Calculated properties

r2SCAN meta-GGA run on amorphous gallium zinc oxide with an atomic Ga:Zn ratio of 2:1, Ga atom (bonded to 4 O; 3.10 Å from the defect) at interstitial H (charge -1; as H on metal; nearest metals Ga at 1.6 Å, Ga at 2.0 Å, Ga at 2.5 Å, Ga at 3.1 Å and Zn at 3.4 Å) (remark: not checked against measurements; a learned potential made the glass; usually not the lowest form at this charge; without the cell's charged background, about 0.2 eV higher per unit of positive charge; with the core hole its sign may differ) finished: Ga 1s BE shift (initial state only) vs. mean Ga BE of the defect-free film = 0.07 eV, initial-state chemical shift of the Ga 1s XPS binding energy from the same atom's defect-free value = -0.01 eV